Compound & Symmetry & Case & Functional & Remark & Result \\
\hline
antiparallel bilayer of GaSe-type AlS on PtS2 sliding from AbC AccA to AbC BaaB stacking & - & registry given bottom first, anions in caps, strained to a shared lattice constant a & HSE06-D3(BJ) on r2SCAN+rVV10 geometries & not checked against measurements & change in electrostatic potential difference across the slab (vacuum above minus vacuum below) -58.4 mV; magnitude of ΔP_2D/2 on switching (out-of-plane dipole per unit area) 0.258 pC/m \\
gaseous IrF(CO)2 & - & name: dicarbonylfluoroiridium & G0W0@ωB97X-D3(BJ)//ωB97X-D3(BJ) & not checked against measurements & negative of the energy of occupied level 7 relative to vacuum, counted from the highest, degenerate levels grouped 15.2 eV; negative of the energy of occupied level 8 relative to vacuum, counted from the highest, degenerate levels grouped 16.2 eV; negative of the energy of occupied level 9 relative to vacuum, counted from the highest, degenerate levels grouped 16.7 eV; negative of the energy of occupied level 10 relative to vacuum, counted from the highest, degenerate levels grouped 17.1 eV; negative of the energy of occupied level 11 relative to vacuum, counted from the highest, degenerate levels grouped 17.6 eV; negative of the energy of occupied level 12 relative to vacuum, counted from the highest, degenerate levels grouped 18.0 eV \\
dangling bond of Ge3≡Ge• type near the Ge(110)/GeO$_2$ interface & - & 0.8 Å into the Ge from interface 2, total charge 0, reaction: Ge• + H2 → Ge-H + H & r2SCAN+rVV10 & one path at one site in one model; not checked against measurements & asymptotic reaction energy (separated reactants to separated products) 1.59 eV \\
bare 4H-SiC(11-20) & - & Cl atom (in Cl3Si; bonded to Si, and to Si of the surface) of reacted SiCl4 (split into Cl3Si (on C and Si) and Cl (on Si)), coverage 0.93 per nm² & HSE06 ΔSCF on r2SCAN+rVV10 geometries & not checked against measurements; other products may be lower & Cl 2p3/2 BE shift (reference: Cl attached to Si in SiCl$_4$ vapor) -0.64 eV \\
reaction 2 WOCl4(g) + B2H6(g) → W(s) + WO2Cl2(g) + 2 BCl3(g) + 3 H2(g) & - & - & optB88-vdW//rev-vdW-DF2 & this method missed its lab check, putting depositions too far uphill & E$_{elec}$(products) − E$_{elec}$(reactants) -0.64 eV; ΔG at 200 °C with each gas at 1 bar -2.79 eV; ΔG at 300 °C with each gas at 1 bar -3.15 eV; ΔG at 400 °C with each gas at 1 bar -3.52 eV \\
monoclinic hafnium dioxide & - & tantalum incorporated on the hafnium sublattice adjacent to nitrogen incorporated on the oxygen sublattice, charge 0, on the O site with 4 Hf at 2.14 to 2.25 Å, atom: Ta with 1 N at 1.97 Å and 6 O at 1.98 to 2.23 Å, part of the defect & r2SCAN ΔSCF & such values missed their lab check, which had only other elements; the frozen core may make Ta's shifts 10 to 20% too large & Ta 4f core-level binding energy shift relative to substitutional Ta on the Hf site in charge state +1 -0.89 eV; initial-state contribution to the Ta 4f core-level shift relative to substitutional Ta on the Hf site in charge state +1 -0.77 eV; final-state screening term in ΔE$_B$(Ta 4f) relative to Ta_Hf(q = +1) -0.12 eV \\
a-SiO$_2$ (4.1 OH/nm²) & - & reaction O-H* + O-Mg(EtCp)* → (O)2Mg* + EtCpH (later ligand exchange; following O-H* + Mg(EtCp)2 → O-Mg(EtCp)* + EtCpH; the grafted Mg is bonded to one O and one OH of the surface), lateral cell size 1.45 nm² & r2SCAN+rVV10 & one patch of a glass that a learned potential made & zero-point correction to the activation barrier (from the start of the path) -0.12 eV; ZPE correction to the reaction energy, to the separated products -0.02 eV \\
silicon (Si) & Fd$\bar{3}$m & gold interstitial at the 90° Shockley partial, Burgers vector 1/6⟨112⟩, line along ⟨110⟩, glide plane (111), core structure: glide set, with the double-period reconstruction, one defect per 15.4 Å of line & r2SCAN & not checked against measurements & charge transition level ε(+1/0) in the bulk, relative to the VBM 0.68 eV; charge transition level ε(0/-1) in the bulk, relative to the VBM 0.70 eV \\